Zn-doped Ge (Fd-3m, 3.12 at.% substitutional Zn, 1.4×10²¹ cm⁻³), periodic array of neutral dopants, at the undoped r2SCAN lattice, no spin-orbit coupling, conduction band edge taken at L | r2SCAN meta-GGA (remark: not checked against measurements) | εv − εF for the undoped host with a jellium background at matched hole concentration 0.723 eV
non-crystalline HfSiO4, reaction Hf-O + H2S → Hf-SH + H-O of one molecule with one Hf-O bond, at one 1.97 Å bond picked for a low product, with the attacked Hf bonded to 6 O, and the leaving O to 2 Hf at an angle of 107° to the bond, with the molecule beside it, before it reacts | r2SCAN+rVV10 (remark: a learned potential made the glass; other bonds change too) | Bader charge on the attacked Hf atom 2.64 e | net Bader charge on the departing O -1.20 e | Bader charge q of the S from the incoming molecule -0.27 e | AIM charge on the hydrogen atom being transferred 0.06 e
orthorhombic SBT in Cmc21, orthorhombic, Al_Ta defect | r2SCAN meta-GGA (remark: this charge state isn't settled) | shortest Al–O separation, defect charge +4 1.80 Å | Al dopant offset from the lattice site at q = +4 0.40 Å | shortest Al–O separation, defect charge +2 1.83 Å | Al dopant offset from the lattice site at q = +2 0.41 Å | shortest Al–O separation, defect charge +1 1.89 Å | Al dopant offset from the lattice site at q = +1 0.29 Å
elementary step HCOOH* → HCO* + OH* over Mo(110) in the presence of 1.7 preadsorbed (CH3)3CN species per nm², 1.75 nm² cell | rev-vdW-DF2 (remark: this method missed its lab check on clean surfaces' barriers; the clean surface's cell may differ in width) | transition-state energy relative to that on the clean surface, both referenced to the gas phase -0.02 eV
hexagonal Ru (ruthenium metal) in P63/mmc, hexagonal, random distribution of Mo on the Ru sublattice, 6.2 per 100 lattice sites | DFT (PBEsol) | typical Mo–Mo nearest-neighbor distance 3.58 Å | typical distance d(Mo–Ru) to the closest Ru atom 2.63 Å | typical Ru–Ru nearest-neighbor distance 2.62 Å
fluorinated m-HfO2(001) with 7.6 bridging F/nm², C atom (bonded to 2 O and C) of intact adsorbed acetic acid, coverage 0.95 per nm² | r2SCAN ΔSCF on r2SCAN+rVV10 geometries (remark: not checked against measurements; one of several forms of this termination; the surface is metastable, as it has a lower form; less sure, as electrons probably drifted into a level that the hole pulls down) | chemical shift ΔEb of the carbon 1s binding energy relative to carbon bonded to 2 oxygen atoms and to carbon in AcOH vapour 0.01 eV | final-state contribution to the C 1s core-level shift relative to C bonded to 2 O and C in gas-phase AcOH -1.61 eV
θ-aluminum oxide, H_i–Si_Al, charge +1, spin 1/2, on the Al site with 4 O at a mean 1.77 Å, about C1 symmetry, nucleus: Si with 4 O at 1.66 to 1.70 Å, part of the defect, 1.92 Å from the atom with the most spin | DD-PBE0 on HSE06 geometries (remark: this charge is never the stable one) | Voronoi spin population of the atom 0.051 electrons
bare Al(111), ordered monolayer of the thiol C2H6S (R-SH → RS* + ½ H2, R = ethyl), 4.15 molecules per nm², 2 per cell | optB88-vdW on rev-vdW-DF2 geometries (remark: not checked against measurements; noisy by about 0.05 eV) | work function of the bare surface 4.21 eV
initially bare β-Si3N4(10-10), then modified (added HF: 6.8 per nm²), recoil ejection of SiF2 from the surface, kick along the outward normal to the group SiF2 as a whole, which has 2 Si-N bonds to the surface and whose Si lies 2.26 Å below the highest atom, 1.32 nm² cell at 0 K | r2SCAN meta-GGA (remark: on a coarse k-mesh that may miss the band edges) | computed band gap Eg of the slab prior to recoil 4.91 eV
cubic Rh (rhodium metal) in Fm-3m, cubic, (111) cleavage through a layer of substitutional V on Rh sites, 4.0 V per nm² or 1 per 4 primitive cells of the plane, neutral cell, cut between atomic planes 2.19 Å apart | r2SCAN meta-GGA (remark: this method missed its lab check; r2SCAN probably overstates the clean faces' magnetism) | change in relaxed ideal work of fracture per V atom (energy at the new surface minus that in the bulk, negative if embrittling) 0.42 eV | relative change in relaxed W_sep vs. the pure crystal 5.9 %
α-cristobalite SiO2(101) with 4.9 single silanols per nm², band of the bend of OH bonded to Si (mixed with the antisymmetric Al-O stretch of OH bonded to Al; the lower in wavenumber of 2 such; one mode per cell) at the reacting site before the step Al-O-H* + Hf(NMe2)4 → Al-O-Hf(NMe2)3* + HNMe2 (earlier: AlMe3 monomer binds at O-H and loses Me as CH4, then H2O replaces the grafted group's Me with OH, releasing CH4 (twice)), 1.6 nm² cell | DFT (PBEsol) (remark: not checked against measurements; less sure, as it couples to atoms that were held; rough, from few k-points) | IIR per cell (in-plane, x + y) 390 km/mol
tetragonal ZrSiO4 (zirconium orthosilicate) in I41/amd, tetragonal, La_Zr defect, charge -1, atom: Zr with 8 O at 2.12 to 2.39 Å, 3.7 Å from the defect | r2SCAN meta-GGA | net Bader charge on Zr in the ground state 2.75 e | change in Zr Bader charge relative to the perfect crystal 0.00 e
rock salt Al0.75Sc0.25N with As on 2.08% of the anion sites, stress-free, one quasi-random Al36Sc12N47As cell | r2SCAN+rVV10 | unit-cell volume per cation site 18.55 Å^3
formation of Ta(GeH2CH3)(CH3)2Cl2 from Ta(CH3)3Cl2 and GeH2 via gas-phase insertion | r2SCAN-D4//ωB97X-D3(BJ) (remark: the same calculation in ωB97M-V missed its lab check on transition metals' reaction enthalpies) | H(products) − H(reactants) at 298 K -182.8 kJ mol⁻¹
zinc-blende ZnS(110), with one H2S for each top Zn, a third of them split into SH and H, band of the bend of SH bonded to three Zn (the higher in wavenumber of 2 such; one mode per cell) at the reacting site after the step S-H* + HfCl4 → S-HfCl3* + HCl, 1.2 nm² cell | rev-vdW-DF2 (remark: the product may have lower forms) | harmonic vibrational wavenumber ν̃ 659 cm-1
CH3 adsorbed on a PtSi(011) slab (axes b < a < c), Si-terminated and precovered with 17.7 Pt per nm², 1.58 nm² cell | rev-vdW-DF2 | shortest C-Pt distance (adsorbate C, surface Pt) 2.06 Å | r(C–H) within the adsorbate 1.10 Å
bare Ag(100) following oxygen adsorption, 18.1 × 10¹⁴ cm⁻² O added, 1.33 nm² cell | rev-vdW-DF2//r2SCAN+rVV10 (remark: a rebuilt layer, which a real surface needn't reach; r2SCAN+rVV10 missed its lab check on level shifts; the slab may be too thin) | work function Φ 5.70 eV | shift in work function (ΔΦ) caused by the surface modification 1.17 eV
Cu(acac) + SiH4 → CuH(SiH3)(acac) (oxidative addition, gas phase), acac: acetylacetonate | r2SCAN-D4//ωB97X-D3(BJ) (remark: the same calculation in ωB97M-V missed its lab check on transition metals' reaction enthalpies; a species has a lower, rearranged form; a species is a high-lying triplet, not what would really form) | H(products) − H(reactants) at 298 K 130.5 kJ mol⁻¹
formation of Rh(SiCl3)(PF3)2 from RhCl(PF3)2 and SiCl2 via gas-phase insertion | ωB97X-D3(BJ) (remark: the bond is only partly broken in the product) | net atomic charge of Rh in the product from Hirshfeld population analysis -0.04 e | net atomic charge of Si in the product from Hirshfeld population analysis 0.20 e
La on Ta's site in amorphous Ta50N32O18, mean over sites | PBEsol on r2SCAN geometries (remark: not checked against measurements; a learned potential made the glass) | substitution energy relative to bulk La and bulk Ta 1.12 eV
orthorhombic NiSi (nickel monosilicide) in Pnma, orthorhombic, vanadium substitutional on Si | optB86b-vdW on r2SCAN geometries (remark: not checked against measurements) | dissolution energy of V with elemental bulk V and Si as reference states 1.73 eV
single germanium vacancy near the boundary between SiO2 and (110) Si0.75Ge0.25 pseudomorphically strained to silicon, 2.8 Å into the Si0.75Ge0.25 from interface 1, at a site bonded to 4 Si | HISS (remark: one site in one model; a metastable level in HSE06; the defect moves or rebonds away from this site; a nearby site is lower; a lower state of another sort isn't counted; its rebonding leaves an atom further out short of a bond; not converged with the cell's size; the same calculation in HSE06 missed its lab check) | -2/-3 trap level above the Si0.75Ge0.25 valence band edge 0.97 eV
monoclinic zirconium dioxide in P21/c, monoclinic, Tc_Zr defect, charge -1, spin 1, about C1 symmetry, nucleus: Zr with 7 O at 2.06 to 2.28 Å, 3.34 Å from the atom with the most spin | HSE06 hybrid DFT (remark: hardly checked against measurements for such a metal; the isotropic part is numerically unsure by about 3 MHz; the isotropic part lacks core polarization) | A(⁹¹Zr) principal value (smallest in magnitude) -3.60 MHz | intermediate-magnitude principal value of the ⁹¹Zr hyperfine tensor -3.97 MHz | largest-magnitude principal value of the ⁹¹Zr hyperfine tensor -5.15 MHz
germanium–germanium bond cleavage of Ge(GeH3)3–GeH3 by acid hydrolysis with H3O⁺ in water, modelling germanium, 3 further explicit waters, etchant at 1 mol/L, direct path with no adduct | PBE0-D3(BJ)/SMD//B3LYP-D4 (remark: this method missed its lab check; ωB97M-V's barriers for Ge and SiGe are far above those from measured etch rates) | overall free-energy barrier ΔG‡ (25 °C, largest climb from the reactants or any earlier minimum) 188.9 kJ mol⁻¹ | common logarithm of the transition-state theory (TST) rate per bond per second in 1 molar etchant at 25 °C -20.3